First-principles data

Ar trapped at a vacancy in Ir in Fm-3m (Ar next to 12 Ir) was studied in RPBE on rescaled r2SCAN geometries (remark: not checked against measurements; the small cell strains the interstitial, raising its energy), where its E_b of interstitial Ar to the vacancy (no ZPE, E_b > 0 for attraction) equals 8.54 eV and its E_b(Ar–vacancy) for interstitial Ar (positive = bound, incl. r²SCAN ZPE) equals 8.58 eV.
Ar trapped at a vacancy of Ti in NTi2 in #136 (4 N and 5 Ti around the argon atom) was studied in PBEsol on rescaled r2SCAN geometries (remark: not checked against measurements), where its E_b of interstitial Ar to the vacancy (no ZPE, E_b > 0 for attraction) equals 3.64 eV and its E_b(Ar–vacancy) for interstitial Ar (positive = bound, incl. r²SCAN ZPE) equals 3.65 eV.